First-principles data

Task: estimate the r²SCAN result for an In atom (neighbours O at 2.02, 2.07, 2.10 and 2.10 Å; nearest metal Ga at 3.13 Å; 2.7 Å from the defect) at an O vacancy (charge +2; the missing O was bonded to 3 In; nearest metals In at 2.6 Å, In at 2.6 Å, In at 2.7 Å, In at 3.1 Å and In at 3.5 Å) in amorphous phase of In-Ga-Zn-O with 3:1:1 cation stoichiometry (remark: not checked against measurements; a learned potential made the glass; without the cell's charged background, about 0.2 eV higher per unit of positive charge; with the core hole its sign may differ).
Answer: initial-state In 1s binding-energy shift (relative to its element's mean in the defect-free film) 0.75 eV and initial-state In 1s binding-energy shift (relative to the same atom without the defect) 0.91 eV

Task: estimate the r²SCAN result for an In atom (bonded to 5 O and 1 H; to 6 O without the defect; 1.93 Å from the defect) at an O vacancy holding one H (charge -1; as H on metal; the missing O was bonded to 1 In and 2 Ga; nearest metals Ga at 2.0 Å, In at 2.1 Å, Ga at 2.2 Å, Ga at 2.6 Å and Ga at 3.4 Å) in amorphous phase of In-Ga-Zn-O with 2:3:1 cation stoichiometry (remark: not checked against measurements; a learned potential made the glass; it may ionize in a larger cell; metals trap two of the electrons, and in HSE06 such forms are almost never as stable as charge +1; without the cell's charged background, about 0.2 eV higher per unit of positive charge; with the core hole its sign may differ).
Answer: initial-state In 1s binding-energy shift (relative to its element's mean in the defect-free film) 0.25 eV and initial-state In 1s binding-energy shift (relative to the same atom without the defect) 0.21 eV

Q: What does r²SCAN give for an In atom (bonded to 6 O; 3.64 Å from the defect) at interstitial H (charge -1; as H on metal; nearest metals Zn at 1.7 Å, In at 1.9 Å, Zn at 3.0 Å, Ga at 3.3 Å and Ga at 3.5 Å) in low-density non-crystalline InGaZnO$_4$ (mass density 5.53 g/cm³) (remark: not checked against measurements; a learned potential made the glass; usually not the lowest form at this charge; without the cell's charged background, about 0.2 eV higher per unit of positive charge; with the core hole its sign may differ)?
A: The initial-state In 1s binding-energy shift (relative to its element's mean in the defect-free film) is 0.00 eV and the initial-state In 1s binding-energy shift (relative to the same atom without the defect) is -0.13 eV.

Task: estimate the r²SCAN result for an In atom (bonded to 6 O; to 5 O without the defect; 2.97 Å from the defect) at interstitial H (charge -1; as a hydroxyl; nearest metals Ga at 2.4 Å, In at 2.8 Å, In at 3.0 Å, In at 3.1 Å and In at 3.1 Å) in amorphous phase of In-Ga-Zn-O with 10:1:1 cation stoichiometry (remark: not checked against measurements; a learned potential made the glass; metals trap two of the electrons, and in HSE06 such forms are almost never as stable as charge +1; includes a lasting rearrangement of the glass; without the cell's charged background, about 0.2 eV higher per unit of positive charge; with the core hole its sign may differ).
Answer: initial-state In 1s binding-energy shift (relative to its element's mean in the defect-free film) -0.14 eV and initial-state In 1s binding-energy shift (relative to the same atom without the defect) -0.05 eV

Q: What does r²SCAN give for an In atom (bonded to 5 O; 3.89 Å from the defect) at an O vacancy (charge +2; the missing O was bonded to 1 Ga and 3 Zn; nearest metals Ga at 1.8 Å, Zn at 2.0 Å, Zn at 2.2 Å, Zn at 2.7 Å and In at 3.6 Å) in amorphous phase of In-Ga-Zn-O with 2:1:2 cation stoichiometry (remark: not checked against measurements; a learned potential made the glass; without the cell's charged background, about 0.2 eV higher per unit of positive charge; with the core hole its sign may differ)?
A: The initial-state In 1s binding-energy shift (relative to its element's mean in the defect-free film) is -0.30 eV and the initial-state In 1s binding-energy shift (relative to the same atom without the defect) is 0.16 eV.

Task: estimate the r²SCAN result for an In atom (neighbours O at 2.08, 2.09, 2.12, 2.14, 2.26 and 2.27 Å; nearest metal In at 3.13 Å; 2.58 Å from the defect) at interstitial H (charge +1; as a hydroxyl; nearest metals In at 2.4 Å, In at 2.6 Å, In at 2.8 Å, In at 2.9 Å and In at 3.4 Å) in amorphous In-Ga-Zn oxide (In:Ga:Zn = 3:1:2) (remark: not checked against measurements; a learned potential made the glass; without the cell's charged background, about 0.2 eV higher per unit of positive charge; with the core hole its sign may differ).
Answer: initial-state In 1s binding-energy shift (relative to its element's mean in the defect-free film) -0.43 eV and initial-state In 1s binding-energy shift (relative to the same atom without the defect) -0.23 eV

Task: estimate the r²SCAN result for an In atom (bonded to 5 O and 1 H; to 6 O without the defect; 1.99 Å from the defect) at an O vacancy holding one H (charge +1; as H on metal; the missing O was bonded to 4 In and 1 Zn; nearest metals Zn at 1.9 Å, In at 2.4 Å, In at 2.6 Å, In at 2.8 Å and In at 2.8 Å) in amorphous oxide of In and Zn in the atomic ratio 5:1 (remark: not checked against measurements; a learned potential made the glass; without the cell's charged background, about 0.2 eV higher per unit of positive charge; with the core hole its sign may differ).
Answer: initial-state In 1s binding-energy shift (relative to its element's mean in the defect-free film) 0.22 eV and initial-state In 1s binding-energy shift (relative to the same atom without the defect) 0.32 eV

Q: What does r²SCAN give for an In atom (bonded to 4 O; to 5 O without the defect; 1.78 Å from the defect) at an O vacancy (charge +2; the missing O was bonded to 1 In and 2 Ga; nearest metals In at 1.8 Å, Ga at 2.1 Å, Ga at 2.9 Å, Zn at 3.2 Å and Ga at 3.3 Å) in amorphous In-Ga-Zn oxide (In:Ga:Zn = 1:2:1) (remark: not checked against measurements; a learned potential made the glass; without the cell's charged background, about 0.2 eV higher per unit of positive charge; with the core hole its sign may differ)?
A: The initial-state In 1s binding-energy shift (relative to its element's mean in the defect-free film) is 0.54 eV and the initial-state In 1s binding-energy shift (relative to the same atom without the defect) is 0.61 eV.

Task: estimate the r²SCAN result for an In atom (bonded to 5 O; 2.62 Å from the defect) at interstitial H (charge +1; as a hydroxyl; nearest metals Zn at 2.4 Å, Zn at 2.5 Å, In at 2.6 Å, In at 2.7 Å and In at 2.9 Å) in amorphous oxide of In and Zn in the atomic ratio 2:1 (remark: not checked against measurements; a learned potential made the glass; without the cell's charged background, about 0.2 eV higher per unit of positive charge; with the core hole its sign may differ).
Answer: initial-state In 1s binding-energy shift (relative to its element's mean in the defect-free film) 0.37 eV and initial-state In 1s binding-energy shift (relative to the same atom without the defect) 0.35 eV

Task: estimate the r²SCAN result for an In atom (bonded to 6 O; 3.81 Å from the defect) at an O vacancy holding one H (charge -1; as H on metal; the missing O was bonded to 3 In and 1 Zn; nearest metals In at 1.7 Å, Zn at 2.1 Å, In at 2.5 Å, In at 2.6 Å and In at 3.4 Å) in amorphous In-Ga-Zn oxide (In:Ga:Zn = 5:1:3) (remark: not checked against measurements; a learned potential made the glass; it may ionize in a larger cell; metals trap two of the electrons, and in HSE06 such forms are almost never as stable as charge +1; without the cell's charged background, about 0.2 eV higher per unit of positive charge; with the core hole its sign may differ).
Answer: initial-state In 1s binding-energy shift (relative to its element's mean in the defect-free film) -0.12 eV and initial-state In 1s binding-energy shift (relative to the same atom without the defect) -0.08 eV

Q: What does r²SCAN give for an In atom (neighbours O at 2.13, 2.15, 2.18, 2.22, 2.32 and 2.36 Å; nearest metal Ga at 2.89 Å) in amorphous phase of In-Ga-Zn-O with 1:1:4 cation stoichiometry (defect-free, quenched sample 4) (remark: not checked against measurements; a learned potential made the glass)?
A: The initial-state In 1s binding-energy shift (relative to its element's mean in the defect-free film) is 0.03 eV.

Q: What does r²SCAN give for an In atom (bonded to 6 O; 3.98 Å from the defect) at an O vacancy (charge +2; the missing O was bonded to 3 In; nearest metals In at 2.5 Å, In at 2.9 Å, In at 3.2 Å, In at 3.6 Å and In at 3.8 Å) in amorphous In2O3 (remark: not checked against measurements; a learned potential made the glass; includes a lasting rearrangement of the glass; without the cell's charged background, about 0.2 eV higher per unit of positive charge; with the core hole its sign may differ)?
A: The initial-state In 1s binding-energy shift (relative to its element's mean in the defect-free film) is 0.00 eV and the initial-state In 1s binding-energy shift (relative to the same atom without the defect) is -0.09 eV.

Task: estimate the r²SCAN result for an In atom (bonded to 5 O; to 6 O without the defect; 2.23 Å from the defect) at an O vacancy (charge +2; the missing O was bonded to 2 In and 2 Ga; nearest metals In at 2.2 Å, In at 2.5 Å, Ga at 2.5 Å, Ga at 2.6 Å and In at 3.0 Å) in amorphous phase of In-Ga-Zn-O with 2:1:1 cation stoichiometry (remark: not checked against measurements; a learned potential made the glass; includes a lasting rearrangement of the glass; without the cell's charged background, about 0.2 eV higher per unit of positive charge; with the core hole its sign may differ).
Answer: initial-state In 1s binding-energy shift (relative to its element's mean in the defect-free film) 0.13 eV and initial-state In 1s binding-energy shift (relative to the same atom without the defect) 0.33 eV

Task: estimate the r²SCAN result for an In atom (neighbours O at 2.01, 2.12, 2.17 and 2.59 Å; H at 1.69 Å; nearest metal Ga at 3.07 Å; 1.7 Å from the defect) at an O vacancy holding two H (charge 0; as two H on metals; the missing O was bonded to 2 In and 1 Ga; nearest metals In at 1.8 Å, Ga at 1.8 Å, In at 2.3 Å, Ga at 3.1 Å and Ga at 3.2 Å) in amorphous phase of In-Ga-Zn-O with 1:3:2 cation stoichiometry (remark: not checked against measurements; a learned potential made the glass; with the core hole its sign may differ).
Answer: initial-state In 1s binding-energy shift (relative to its element's mean in the defect-free film) 0.35 eV and initial-state In 1s binding-energy shift (relative to the same atom without the defect) 0.15 eV

Task: estimate the r²SCAN result for an In atom (bonded to 5 O; to 6 O without the defect; 2.30 Å from the defect) at an O vacancy (charge +2; the missing O was bonded to 1 In and 4 Zn; nearest metals Zn at 2.0 Å, Zn at 2.0 Å, In at 2.3 Å, Zn at 2.8 Å and Zn at 2.9 Å) in amorphous oxide of In and Zn in the atomic ratio 1:3 (remark: not checked against measurements; a learned potential made the glass; without the cell's charged background, about 0.2 eV higher per unit of positive charge; with the core hole its sign may differ).
Answer: initial-state In 1s binding-energy shift (relative to its element's mean in the defect-free film) 0.43 eV and initial-state In 1s binding-energy shift (relative to the same atom without the defect) 0.08 eV

Task: estimate the r²SCAN result for an In atom (bonded to 5 O; 2.57 Å from the defect) at interstitial H (charge +1; as a hydroxyl; nearest metals In at 2.6 Å, In at 2.7 Å, Zn at 2.9 Å, In at 3.2 Å and In at 3.3 Å) in amorphous phase of In-Ga-Zn-O with 4:2:3 cation stoichiometry (remark: not checked against measurements; a learned potential made the glass; without the cell's charged background, about 0.2 eV higher per unit of positive charge; with the core hole its sign may differ).
Answer: initial-state In 1s binding-energy shift (relative to its element's mean in the defect-free film) 0.73 eV and initial-state In 1s binding-energy shift (relative to the same atom without the defect) 0.45 eV